Computed values

* MgHgZn2S4 [Pm, No. 6]: DFT-LDA (remark: doubtful: it includes the strain energy of another functional's geometry) energy of mixing from HgZnS2 and MgZnS2 in the R3m structure -1.928 meV/atom